Compound & Symmetry & System & Method & Remark & Result \\
\hline
ordered GeS$_{0.5}$Se$_{0.5}$ & Pmn2$_1$ & -1.2% biaxial strain in the (010) plane & DFT (LDA) & - & strain energy E$_s$ 2.552 meV per atom; mean biaxial stress (tension positive) -1.506 GPa \\
Ta$_6$NbC$_7$ & Immm & -0.5% biaxial strain in the (001) plane & MACE-MPA-0 (machine-learned potential) & - & strain energy E$_s$ 1.244 meV per atom; mean biaxial stress (tension positive) -3.584 GPa \\
Sn2GeTe3 & P-3m1 & -1% biaxial strain in the (11-20) plane & DFT-r2SCAN & doubtful & strain energy E$_s$ 2.021 meV per atom \\
Bi$_4$Sb$_2$Te$_5$Se & P3m1 & +3% biaxial strain in the (0001) plane & PBE+D3(BJ) & - & strain energy E$_s$ 11.65 meV per atom; mean biaxial stress (tension positive) 1.899 GPa \\
rutile tin dioxide & P4$_2$/mnm & +2% uniaxial strain along [001] & DFT (LDA) & - & strain energy E$_s$ 4.240 meV per atom; uniaxial stress σ (positive in tension) 5.512 GPa \\
Th$_2$N$_2$BrCl & P2$_1$/m & +3% biaxial strain in the (001) plane, other dimensions held & DFT-r2SCAN & - & strain energy E$_s$ 16.98 meV per atom; mean biaxial stress (tension positive) 3.987 GPa \\
SiGe & Pm & -1.6% uniaxial strain along [010] & SevenNet-0 (machine-learned potential) & - & strain energy E$_s$ 1.519 meV per atom; uniaxial stress σ (positive in tension) -1.369 GPa \\
hcp Ag & P63/mmc & -1.5% biaxial strain in the (0001) plane & PBE+D3(BJ) & doubtful & strain energy E$_s$ 5.649 meV per atom \\
Sb3O7F & Cmmm & +1% biaxial strain in the (010) plane & PET-OMat-S (machine-learned potential) & - & strain energy E$_s$ 3.300 meV per atom; mean biaxial stress (tension positive) 4.186 GPa \\
hexagonal rubidium arsenide & - & -2% biaxial strain in the (0001) plane & DFT-PBE & - & strain energy E$_s$ 3.064 meV per atom; mean biaxial stress (tension positive) -0.570 GPa \\
ordered HgS$_{0.8}$Te$_{0.2}$ & I-4m2 & +3% biaxial strain in the (100) plane & Stillinger-Weber (force field) & - & strain energy E$_s$ 12.17 meV per atom; mean biaxial stress (tension positive) 2.403 GPa \\
Ba$_3$ZrHf$_2$O$_9$ & P4/mmm & +1% biaxial strain in the (001) plane & PET-OMat-S (machine-learned potential) & - & strain energy E$_s$ 3.072 meV per atom; mean biaxial stress (tension positive) 3.215 GPa \\
B2 cesium chloride & - & +0.75% biaxial strain in the (111) plane & DFT-PBE & - & strain energy E$_s$ 0.150 meV per atom; mean biaxial stress (tension positive) 0.153 GPa \\
alpha-copper indium diselenide & - & +0.75% shear strain between [100] and [001] & PET-OMat-S (machine-learned potential) & - & strain energy E$_s$ 0.129 meV per atom; shear component of the stress tensor 0.218 GPa \\
Ti$_2$V$_2$CN & C2/m & -0.5% biaxial strain in the (001) plane & GFN1-xTB (tight binding) & - & strain energy E$_s$ 0.303 meV per atom; mean biaxial stress (tension positive) -1.449 GPa \\
ZrTiSiGe & Pm & +1.6% uniaxial strain along [010] & SevenNet-l3i5 (machine-learned potential) & - & strain energy E$_s$ 1.498 meV per atom; uniaxial stress σ (positive in tension) 1.737 GPa \\
yttrium chloride & P6$_3$/m & -2.4% uniaxial strain along [0001], other dimensions held & DFT-PBEsol & - & strain energy E$_s$ 3.999 meV per atom; uniaxial stress σ (positive in tension) -2.178 GPa \\
molybdenum diselenide & - & two-dimensional (2D) nanosheet, +0.5% biaxial strain in its plane & DFT-PBEsol & - & strain energy E$_s$ 0.639 meV per atom; mean in-plane 2D stress (positive = tensile) 0.707 N/m \\
C54-titanium disilicide & - & +3% uniaxial strain along [001], other dimensions held & PET-OMAD-S (machine-learned potential) & - & strain energy E$_s$ 12.96 meV per atom; uniaxial stress σ (positive in tension) 9.645 GPa \\
Ga$_3$PAs$_2$ & Cc & +0.75% biaxial strain in the (010) plane & PET-OMat-S+D3(BJ) (machine-learned potential) & - & strain energy E$_s$ 1.215 meV per atom; mean biaxial stress (tension positive) 1.140 GPa \\
GeSi$_2$N$_4$ & Imma & +2.4% uniaxial strain along [100] & CHGNet 0.3.0 (machine-learned potential) & - & strain energy E$_s$ 5.094 meV per atom; uniaxial stress σ (positive in tension) 7.582 GPa \\
GaInPSb & R3m & +0.8% uniaxial strain along [0001] & revPBE+D3 & - & strain energy E$_s$ 0.549 meV per atom; uniaxial stress σ (positive in tension) 0.826 GPa \\
In$_7$NP$_3$As$_3$ & Imm2 & -0.75% biaxial strain in the (001) plane & GFN1-xTB (tight binding) & - & strain energy E$_s$ 0.618 meV per atom; mean biaxial stress (tension positive) -0.510 GPa \\
WGeSi & I4mm & +1.5% biaxial strain in the (001) plane & PET-OMAD-S (machine-learned potential) & - & strain energy E$_s$ 8.448 meV per atom; mean biaxial stress (tension positive) 6.219 GPa \\
zirconium disulfide & P2$_1$/c & +2.4% biaxial strain in the (001) plane & MACE-MPA-0+D3(BJ) (machine-learned potential) & - & strain energy E$_s$ 10.58 meV per atom; mean biaxial stress (tension positive) 3.588 GPa \\
SnGeSSe$_3$ & Pm & +0.8% biaxial strain in the (001) plane & PBE+D3(BJ) & - & strain energy E$_s$ 1.007 meV per atom; mean biaxial stress (tension positive) 0.939 GPa \\
MgCdSn$_2$O$_6$ & R3 & +2% biaxial strain in the (0001) plane & DFT-PBEsol & - & strain energy E$_s$ 9.412 meV per atom; mean biaxial stress (tension positive) 6.348 GPa \\
A-type Y2O3 & P-3m1 & +3% biaxial strain in the (11-20) plane & DFT-PBE & - & strain energy E$_s$ 14.09 meV per atom; mean biaxial stress (tension positive) 5.573 GPa \\
indium germanate & Fd-3m & -0.5% biaxial strain in the (110) plane & MACE-MPA-0 (machine-learned potential) & - & strain energy E$_s$ 0.507 meV per atom; mean biaxial stress (tension positive) -1.502 GPa \\
NbW2MoSi8 & P2/m & +2.25% biaxial strain in the (010) plane, other dimensions held & DFT (LDA) & doubtful & strain energy E$_s$ 21.30 meV per atom \\
Cs2LuAgI6 & Fm-3m & +2.25% shear strain between [110] and [001] & MACE-MPA-0 (machine-learned potential) & - & strain energy E$_s$ 0.463 meV per atom; shear component of the stress tensor 0.149 GPa \\
KCo$_2$In$_9$ & P6/mmm & -3% biaxial strain in the (10-10) plane & MACE-MPA-0 (machine-learned potential) & - & strain energy E$_s$ 9.432 meV per atom; mean biaxial stress (tension positive) -2.147 GPa \\